Calculations on Zn on In's site in zinc-blende InAs in F-43m (charge -1) with DFT (PBEsol) (remark: its small supercell probably lowers the symmetry) yield a distance between Zn and its 4 nearest As neighbours of 2.48 Å. Calculations on Zn replacing Ga (Zn_Ga) in zinc blende GaAs in #216 (charge -1) with DFT (PBEsol) yield a distance between Zn and its 4 nearest As neighbours of 2.43 Å and a force constant k of the Zn–As stretch (4 nearest As atoms) of 5.0 eV/Å². With r2SCAN meta-GGA, we obtain for Zn in an interstitial position (Znᵢ) in zinc blende AlAs (charge +2) a distance between Zn and its 4 nearest As neighbours of 2.49 Å, a force constant k of the Zn–As stretch (4 nearest As atoms) of 3.5 eV/Å², a distance between Zn and its 6 nearest Al neighbours of 2.95 Å and a force constant k of the Zn–Al stretch (6 nearest Al atoms) of 1.4 eV/Å².